{"formula": "WO3 (tungsten oxide)", "sg": "R-3c, #167", "xc": "r²SCAN", "distance to the next valence band [eV]": 0.00}
{"formula": "intermetallic Ti6CoZn", "sg": "I4/mmm, #139", "xc": "r²SCAN", "quadrupole coupling size (Zn) [MHz]": 3.68, "highest NQR line (Zn) [MHz]": 1.10}
{"formula": "RhTi4S8 (rhodium titanium sulfide)", "sg": "C2/m, #12", "xc": "r²SCAN", "formation energy [eV per atom]": -1.4}
{"formula": "intermetallic CaPd4Zn2Ga", "sg": "R-3m, #166", "xc": "r²SCAN", "states at the Fermi level per eV per atom of its element (Ca 3d)": 0.33, "states at the Fermi level per eV per atom of its element (Pd 4d)": 0.23, "states at the Fermi level per eV per atom of its element (Zn 3d)": 0.010, "states at the Fermi level per eV per atom of its element (Ga 4s)": 0.15, "states at the Fermi level per eV per atom of its element (Ga 4p)": 0.53}
{"formula": "intermetallic SrCa2YAu4", "sg": "R-3m, #166", "xc": "r²SCAN", "states at the Fermi level [per eV per atom]": 0.60}
{"formula": "Y4GaSnO (yttrium gallium tin oxide)", "sg": "Cmcm, #63", "xc": "r²SCAN", "mean Bader basin volume (Y) [Å³]": 17.9, "mean Bader basin volume (Ga) [Å³]": 39.8, "mean Bader basin volume (Sn) [Å³]": 44.5, "mean Bader basin volume (O) [Å³]": 13.2}
{"formula": "intermetallic Sr2Ga2Al", "sg": "C2/m, #12", "xc": "r²SCAN", "mean interband ε2 from 800 to 2500 nm": 22}
{"formula": "intermetallic ZrIrBi", "sg": "F-43m, #216", "xc": "HSE", "computed band gap [eV]": 0.9}
{"formula": "Al2VO4(OH)3", "sg": "C2/m, #12", "xc": "r²SCAN", "mean Bader charge (Al) [e]": 2.60, "mean Bader charge (V) [e]": 2.33, "mean Bader charge (O) [e]": -1.34, "mean Bader charge (H) [e]": 0.63}
{"formula": "intermetallic Ba2CaPt7Al2", "sg": "R-3m, #166", "xc": "r²SCAN", "states at the Fermi level per eV per atom of its element (Ba 5d)": 0.28, "states at the Fermi level per eV per atom of its element (Ca 3d)": 0.12, "states at the Fermi level per eV per atom of its element (Pt 5d)": 0.24, "states at the Fermi level per eV per atom of its element (Al 3p)": 0.30}
{"formula": "C13H20N2O5", "sg": "C2/c, #15", "xc": "r2SCAN+rVV10", "nearest neighbours (H–N) [Å]": 1.02, "nearest neighbours (C–H) [Å]": 1.08, "nearest neighbours (C–O) [Å]": 1.22, "nearest neighbours (C–C) [Å]": 1.33}
{"formula": "CsRbPtTe2 (cesium rubidium platinum telluride)", "sg": "Imm2, #44", "xc": "r2SCAN+rVV10", "mean Bader basin volume (Cs) [Å³]": 37.5, "mean Bader basin volume (Rb) [Å³]": 30.4, "mean Bader basin volume (Pt) [Å³]": 28.8, "mean Bader basin volume (Te) [Å³]": 41.8}
{"formula": "intermetallic BaNi", "sg": "P63/mmc, #194", "xc": "r2SCAN+rVV10", "mean interband ε2 from 800 to 2500 nm": 21}
{"formula": "ScMgInGa", "sg": "Pmmm", "xc": "r²SCAN", "elastic constant (C11) [GPa]": 137, "elastic constant (C12) [GPa]": 42.8, "elastic constant (C13) [GPa]": 43.5, "elastic constant (C22) [GPa]": 129, "elastic constant (C23) [GPa]": 26.4, "elastic constant (C33) [GPa]": 129}
{"formula": "SbPOF8", "sg": "P21/c, #14", "xc": "r2SCAN+rVV10", "mean Bader basin volume (Sb) [Å³]": 8.3, "mean Bader basin volume (P) [Å³]": 2.5, "mean Bader basin volume (O) [Å³]": 15.7, "mean Bader basin volume (F) [Å³]": 15.5}
{"formula": "GaZr6N4 (gallium zirconium nitride)", "sg": "Cmcm, #63", "xc": "HSE", "computed band gap [eV]": 0.0}
{"formula": "PbHfBr6 (lead hafnium bromide)", "sg": "C2/m, #12", "xc": "r2SCAN+rVV10", "electrons per atom (filled shells, Pb 6s)": 2.0, "band centre from the valence band top (filled shells, Pb 6s) [eV]": -6.51, "electrons per atom (filled shells, Pb 6p)": 1.3, "electrons per atom (filled shells, Hf 5d)": 2.5, "electrons per atom (filled shells, Br 4p)": 5.3, "band centre from the valence band top (filled shells, Br 4p) [eV]": -1.72}
{"formula": "intermetallic Ca2Rh3Au", "sg": "R-3m, #166", "xc": "r²SCAN", "nearest neighbours (Rh–Rh) [Å]": 2.68, "nearest neighbours (Rh–Au) [Å]": 2.70, "nearest neighbours (Ca–Rh) [Å]": 3.13}
{"formula": "CsTbP4O12", "sg": "P21", "xc": "r²SCAN", "field gradient Vzz (Cs) [×10²¹ V/m²]": -5.57, "field gradient's asymmetry (Cs)": 0.76, "quadrupole coupling size (Cs) [MHz]": 0.462, "highest NQR line (Cs) [MHz]": 0.093}
{"formula": "FeZn4", "sg": "I4/m", "xc": "r²SCAN", "nearest neighbours (Zn–Zn) [Å]": 2.61, "nearest neighbours (Fe–Zn) [Å]": 2.64}
{"formula": "Li6CuB4O10", "sg": "P1, #1", "xc": "r2SCAN shifted to the HSE06 gap", "onset of direct absorption at 1 per μm [eV]": 4.70, "computed onset above band gap [eV]": 0.46, "onset of direct absorption at 10 per μm [eV]": 5.41, "direct absorption at 589 nm [per μm]": 0.00, "efficiency of an ideal solar cell 0.5 μm thick by direct absorption [%]": 0.0}
{"formula": "intermetallic Cu3Al", "sg": "Immm, #71", "xc": "r²SCAN", "volume [Å³ per atom]": 12}
{"formula": "intermetallic Ti8PdCu3", "sg": "P4/mmm, #123", "xc": "r²SCAN", "reflectance (450 nm) [%]": 57, "reflectance (550 nm) [%]": 63, "reflectance (633 nm) [%]": 63, "reflectance (650 nm) [%]": 62}
{"formula": "Ti3Ir2Ge3 (titanium iridium germanide)", "sg": "P-62m, #189", "xc": "r²SCAN", "quadrupole coupling size (Ge) [MHz]": 43.9, "highest NQR line (Ge) [MHz]": 6.98}